[RPBE] Pb4Ge2Se4TeS (Amm2): calculated band gap = 0.6 eV
[MACE-MPA-0 (machine-learned potential)] intermetallic Pt3NiCu8 (Pmmm), +1.5% [100] uniaxial strain, lateral dimensions fixed: energy relative to the unstrained cell = 1.728 meV/atom, uniaxial stress, positive in tension = 2.828 GPa
[GFN1-xTB (tight binding)] NbW2MoSe8 (niobium tungsten molybdenum selenide) (Imm2), +2.25% (010) biaxial strain: density of states within about 0.4 eV of the Fermi level = 0.321 states/eV per atom, energy relative to the unstrained cell = 9.808 meV/atom, mean in-plane stress, positive in tension = 3.494 GPa
[LDA] MnFe (Pm-3m), -3% uniaxial strain along [111]: density of states within about 0.2 eV of the Fermi level = 1.206 states/eV per atom, mean Fermi velocity = 2.928 10⁵ m/s, spin polarisation near the Fermi level = 52.88 %, largest spin moment on one atom = 1.582 μB
[PBEsol] V2Ti2CN (C2/m): formation energy = -1.0 eV per atom
[RPBE] Mn2SSe (R-3m), spins ferromagnetic (remark: doubtful: it includes the strain energy of another functional's geometry): formation energy = -0.4 eV per atom
[PBEsol] wurtzite SiGe (P63mc): hole mass (harmonic mean over directions) = 0.151 m_e
[PBEsol] ZnSnO3 (zinc tin oxide) (R32): lattice constant a = 5.274 Å, lattice constant c = 14.21 Å, density = 6.757 g/cm³, mean distance to the nearest neighbour = 2.030 Å, shortest distance from Sn to another atom = 2.039 Å
[LDA] SrCaMn2Bi4 (P4mm) (remark: not the ground state): spin polarisation near the Fermi level = -14.67 %, largest spin moment on one atom = 3.111 μB
[PBEsol] SnSi5 (tin silicide) (P-3m1): density of states within about 0.4 eV of the Fermi level = 0.101 states/eV per atom
[GFN1-xTB (tight binding)] InGaN2 (P3m1): bulk modulus = 86 GPa
[PBEsol] SrLaFe2O6 (strontium lanthanum iron oxide) (R32): density of states within about 0.2 eV of the Fermi level = 0.348 states/eV per atom, spin polarisation near the Fermi level = -51.50 %, largest spin moment on one atom = 2.689 μB